Calculated properties

compound & symmetry & case & theory & remark & result \\
\hline
Cl-terminated Si(100)-(2×1) (one Cl per dimer atom) & - & C atom (in C2HF3O2; bonded to 3 F and C) of reacted CF3COOH (inserted into a surface Si-Si bond), adsorption density 0.85 nm⁻² & r2SCAN ΔSCF on r2SCAN+rVV10 geometries & not checked against measurements; other products may be lower & initial-state part of the C 1s shift (relative to C bonded to 3 F and C in gaseous CF3COOH) 0.15 eV \\
a-InGaZnO (In:Ga:Zn = 2:2:1) & - & In atom (bonded to 5 O at 2.04 to 2.19 Å), melt-quench model no. 6, without defects & r2SCAN with semicore states & such values missed their lab check, which had only other elements; a learned potential made the glass; the sign means little, as η is near 1 & quadrupole coupling C_Q of ¹¹⁵In 240 MHz \\
aqueous conversion of [TiF2(OH)2(H2O)2] (distorted octahedral, singlet) to [TiOF2(H2O)2] (square pyramidal, singlet) & - & water gained or lost referenced to the liquid & LC-ωPBE-D3(BJ)/SMD//B3LYP-D4 with no outer waters & not checked against measurements & standard Gibbs energy change at 25 °C 8.1 kJ/mol \\
amorphous In-Zn oxide (In:Zn = 1:5) & - & Zn atom (bonded to 4 O at 1.95 to 2.00 Å) (the higher in coupling of 2 such), defect-free, quenched sample 1 & r2SCAN & such values missed their lab check; a learned potential made the glass & quadrupole coupling C_Q of ⁶⁷Zn 14.0 MHz; field-gradient asymmetry η 0.82 \\
free-standing (101) slab of polar orthorhombic (Pca21) HfO$_{2}$ with 8 cation layers & - & polar axis c, with 1 × (3 O replaced by 2 N) on each face per 36 Å² cell, faces named by its polarization as cut & r2SCAN+rVV10 & not checked against measurements; the film left that phase as it relaxed, and what it became depends on the search & effective coordination number in cation layer 1 (counted from the polarization's positive face) 4.7; effective coordination number in cation layer 2 (counted from the polarization's positive face) 6.1; effective coordination number in cation layer 3 (counted from the polarization's positive face) 6.3; effective coordination number in cation layer 4 (counted from the polarization's positive face) 5.9; effective coordination number in cation layer 5 (counted from the polarization's positive face) 5.9; effective coordination number in cation layer 6 (counted from the polarization's positive face) 6.3 \\
bare Cu(111) & - & Ta atom (bonded to 5 Cl, and to 2 Cu of the surface) of intact adsorbed TaCl5, coverage 1.14 per nm² & r2SCAN on r2SCAN+rVV10 geometries & - & Bader charge of Ta (ground state) 2.18 e; Bader charge of Ta (with the core hole, counting its charge) 1.62 e; adsorbate's gain of Bader electrons with the core hole (which overstates the charge transfer) 1.29 \\
otherwise H-terminated Si(001)-(2×1) & - & reaction SiH3* → SiH* + H2(g) (elimination from an adsorbed fragment; the group's H leaves with one of its own H atoms) at the two atoms of one dimer (Ge-SiH3 and Ge-H), surface cell area 2.36 nm² & transition-state theory on HSE06-D3(BJ)//r2SCAN+rVV10 & not checked against measurements & log10 of the rate constant of crossing the barrier in s⁻¹ (400 °C) -2.6; log10 of the rate constant of crossing the barrier in s⁻¹ (600 °C) 1.1; log10 of the rate constant of crossing the barrier in s⁻¹ (800 °C) 3.4; log10 of the rate constant of crossing the barrier in s⁻¹ (1000 °C) 5.0 \\
(50$\bar{5}$2)[1$\bar{2}$10] STGB in hcp Ru & - & - & RPBE & not checked against measurements & work of separation 4.15 J/m² \\
La$_{2}$Pd$_{2}$In & P4/mbm & structure optimized with r2SCAN & HSE06 + Boltzmann transport with a constant relaxation time & the same calculation in r2SCAN missed its lab check on Hall coefficients for a constant mean free path; the mean Hall coefficient's sign depends on the scattering that is assumed & ordinary weak-field Hall coefficient at 295 K (negative if electron-like) (field along a) 0.110 ×10⁻¹⁰ m³/C; ordinary weak-field Hall coefficient at 295 K (negative if electron-like) (field along c) 0.020 ×10⁻¹⁰ m³/C; ordinary weak-field Hall coefficient at 295 K (negative if electron-like) (averaged over directions) 0.080 ×10⁻¹⁰ m³/C \\
HF bound to hydroxylated monoclinic ZrO$_{2}$($\bar{1}$11), areal density of bridging OH 4.5/nm² & - & intact molecule, surface coverage 0.75 nm^-2 & ωB97M-V//r2SCAN+rVV10 & not checked against measurements; at best metastable, as a reacted form is lower in r2SCAN+rVV10 & adsorption energy (negative if bound) -0.85 eV \\
the gas-phase dissociative electron attachment e⁻ + Hdmpd → (CH3)2CCHC(CH2)2 + H⁻ & - & parent molecule: 2,4-dimethyl-1,3-pentadiene & PBE0-D3(BJ)//ωB97X-D3(BJ) & not checked against measurements & thermochemical threshold energy at 0 K 3.02 eV \\
gas-phase dissociation 2-C5F8⁺ → CF3CF2CCCF2⁺ + F & - & parent molecule: octafluoro-2-pentyne & ωB97M-V//ωB97X-D3(BJ) & not checked against measurements & dissociation energy at 0 K 1.77 eV \\
Cu$_{2}$O(100) with 5.6 bridging OH/nm² (model of native copper oxide) & - & reaction Hf(NMe2)4 → Hf(NMe2)3* + NMe2* (Hf(NMe2)4 = tetrakis(dimethylamido)hafnium) at a full inhibitor layer of ethanol (bound by EtOH + OH* → C2H5O* + H2O; 5.6 per nm²), less one molecule per cell,, 1.43 nm² surface unit cell & optB88-vdW//r2SCAN+rVV10 & not checked against measurements; an unconfirmed saddle & transition-state energy (relative to the separated reactants) 1.31 eV; activation barrier (from the adsorbed state) 2.18 eV \\
bilayer of WSSe (Se-W-S from the bottom) on MoSSe (Se-Mo-S from the bottom) in AbA CbC stacking & - & anion positions in capital letters, lowest plane first, strained to remove the lattice mismatch & r2SCAN+rVV10 & not checked against measurements & valence band maximum relative to the vacuum above (at Γ) -5.931 eV; share of the valence band maximum on layer 1 from the bottom 14 %; share of the valence band maximum on layer 2 from the bottom 86 %; conduction band minimum relative to the vacuum above (at K) -5.171 eV; share of the conduction band minimum on layer 1 from the bottom 100 %; share of the conduction band minimum on layer 2 from the bottom 0.00 % \\
amorphous SiO$_{2}$ with a surface OH concentration of 4.1 per nm² & - & reaction O-H* + Si(nPr)Cl3 → O-SiCl3* + C3H8 (first ligand exchange), surface cell area 1.45 nm² & r2SCAN+rVV10 & not checked against measurements; one patch of a glass that a learned potential made & adsorption energy before reaction (negative if bound) -0.79 eV; reaction energy (from the separated reactants to the separated products) -1.43 eV; reaction energy (from the separated reactants to the adsorbed products, before desorption) -1.73 eV; desorption energy of the gaseous product 0.31 eV \\
freestanding ($\bar{1}$11)-oriented monoclinic ZrO$_{2}$ (P21/c) thin film with a thickness of 6 cation layers & - & bare slab, 2 Y_Zr + 1 V_O per 44 Å² cell, Y in the topmost cation layer & r2SCAN+rVV10 & not checked against measurements; the k-mesh can miss a band edge & ionisation energy (face near the dopants) 5.80 eV; ionisation energy (far face) 6.85 eV; electron affinity (face near the dopants) 1.92 eV; electron affinity (far face) 2.96 eV; calculated band gap (counting any surface states) 3.89 eV \\
atomic N adsorbed on β-Si$_{3}$N$_{4}$(0001) with 6.0 NH$_{2}$ and 6.0 NH per nm² & - & coverage 0.67 per nm², reacted: NH (with H from the surface, on N) & r2SCAN+rVV10 & not checked against measurements; other products may be lower & reactive adsorption energy from the gas (negative if exothermic) -2.68 eV \\
clean (110)-oriented InP surface & - & O atom (bonded to H and C; donating an H bond to O) of intact adsorbed acetylacetone (enol), adsorption density 0.68 nm⁻² & r2SCAN on r2SCAN+rVV10 geometries & - & Bader charge of O (ground state) -1.24 e \\
ordered Hf$_{0.5}$Zr$_{0.5}$O$_{2}$ & Pc & vacancy–vacancy defect pair ($\mathrm{V_{Hf}}$–$\mathrm{V_{O}}$), polar orthorhombic phase, Hf and Zr in alternate (001) planes, charge -1, spin 1/2, on the O site with 2 Hf and 1 Zr at a mean 2.11 Å, about C1 symmetry, nucleus: O with 1 Hf at 2.09 Å and 2 Zr at 2.10 to 2.12 Å, 2.72 Å from the atom with the most spin & HSE06 & this charge is never the stable one & principal ¹⁷O hyperfine value (smallest in size) -1.49 MHz; principal ¹⁷O hyperfine value (middle in size) -1.74 MHz; principal ¹⁷O hyperfine value (largest in size) -11.7 MHz; core-polarization part of the isotropic ¹⁷O hyperfine coupling 2.63 MHz \\
h-BN-like AlN with 16.7% B substitution on the cation sublattice, layers constrained to be planar & - & epitaxial constraint: wurtzite-phase (0001), biaxial strain -1%, single quasirandom configuration, Al$_{40}$B$_{8}$N$_{48}$ & HSE06 on r2SCAN+rVV10 geometries & not checked against measurements & energy relative to the wurtzite film 397.9 meV per formula unit \\
an N vacancy near the interface of Al2O3 on GaN(0001) & - & 6.1 Å into the GaN from interface 2, the N face, (000-1), of GaN against Al2O3, at a site bonded to 4 Ga & HSE06 & one site in one model; a metastable level; this method missed its lab check & transition level above valence band of GaN (+2/+1) 0.54 eV; transition level below conduction band of GaN (+2/+1) 2.67 eV; transition level above valence band of amorphous Al2O3 (+2/+1) 2.03 eV; transition level below conduction band of amorphous Al2O3 (+2/+1) 3.40 eV \\
corundum (Al$_{2}$O$_{3}$) & - & Cl–vacancy defect pair ($\mathrm{Cl_{O}}$–$\mathrm{V_{O}}$), charge 0, spin 1/2, about C1 symmetry, nucleus: O with 4 Al at 1.82 to 2.01 Å, 2.62 Å from the atom with the most spin & r2SCAN on HSE06 geometries & - & quadrupole coupling eQVzz/h of ¹⁷O 2.09 MHz; net spin on the atom (in its Voronoi cell) 0.058 electrons \\
AlN & P6$_{3}$mc & primary knock-on nitrogen atom, one trajectory in a 192-atom wurtzite supercell at 0 K, primary knock-on atom bound to 4 Al and given 20.6 eV of kinetic energy, impulse approx. 3° from [11$\bar{2}$0] and 38° from aiming at a bonded neighbour, launch line offset 0.2 Å from the N atom 3.1 Å ahead & RPBE on r2SCAN geometries & not checked against measurements & energy stored in the relaxed damage 8.81 eV \\
clean (110) facet of W & - & reaction Hf(NMe2)4 → C8H23HfN4* + H* (by C-H scission; Hf(NMe2)4 = tetrakis(dimethylamido)hafnium) at a full inhibitor layer of CF3COOH (bound by CF3COOH → C2OF3* + O* + ½ H2; 3.4 per nm²), 1.48 nm² supercell, gas pressure 10 Pa & transition-state theory on rev-vdW-DF2//r2SCAN+rVV10 & not checked against measurements; from a constrained structure, not a true saddle; with estimated vibrations & log10 of the reaction probability per collision (250 °C) 0.0 \\